1. KAuCl4 (potassium chloroaurate) [P21/c, No. 14], Ge_Au center (site 1 of 2), 1 of 4 replaced: LDA total magnetization of the cell 1.002 Bohr magnetons, maximum site-projected spin moment 0.394 Bohr magnetons
2. Sr2ZnAl3 [Cm], La substituting for Sr (site 2 of 2), 1 in 8: SevenNet-0 (machine-learned potential) substitution energy E_sub -0.59 eV
3. Ta2ZnBr2Cl4 [C2/m]: LDA (remark: doubtful: it includes the strain energy of another functional's geometry) formation energy referenced to the C2/m phases of Ta2ZnBr6 and Ta2ZnCl6 12.64 meV per atom
4. Al3Ti8 [C2/m, No. 12], In_Al center (next to 12 Ti), 1 of 9 replaced: PBEsol density of states within about 0.4 eV of the Fermi energy 1.072 states/eV per atom
5. orthorhombic lanthanum orthotantalate: HSE06 calculated bandgap 5.05 eV
6. Cu3Ag [P4/mmm, No. 123]: r2SCAN density of states within about 0.4 eV of the Fermi energy 0.278 states/eV per atom
7. (11-20) PtMnBaO6 surface [P312, No. 149], t_film = 10.2 Å: HSE06 E_vac − E_CBM 5.48 eV
8. Ni2PdTi3 [P4/mmm, No. 123]: EAM (force field) (remark: doubtful: it relaxed to a cell whose proportions differ from the given one's by over 8%) elastic constant C44 85.57 GPa, Poisson's ratio ν_H in the Hill approximation 0.373, longitudinal wave velocity of the polycrystalline aggregate 5.123 km/s, isotropic aggregate V_S 2.304 km/s, Debye temperature Θ_D from the average sound velocity 313.6 K
9. (101) CuZr4As surface [P4/mcc, No. 124], t_film = 4.1 Å: LDA density of states within about 0.2 eV of the Fermi energy 1.122 states/eV per atom
10. Pd5Ni4 [Immm]: PBEsol density of states within about 0.4 eV of the Fermi energy 1.459 states/eV per atom, spin polarization P close to the Fermi level -57.52 %, maximum site-projected spin moment 0.840 Bohr magnetons
11. Al7AgCa2 [P4mm, No. 99], V_Al (q = 0) center (site 4 of 5), 40 atoms/cell: LDA density of states within about 0.4 eV of the Fermi energy 0.311 states/eV per atom
12. Al2Ga3Sr3 [P21/m, No. 11]: HSE06 density of states within about 0.4 eV of the Fermi energy 0.284 states/eV per atom